First-principles data

## orthorhombic Rb₄FeCrO₈ (Pmn2₁, #31)
r²SCAN, contact part results
Fermi contact field at the iron nucleus: 7.0 T

## trigonal Cs₃KFeCrO₈ (P3m1, #156)
r²SCAN, contact part results
Fermi contact field at the iron nucleus: 7.1 T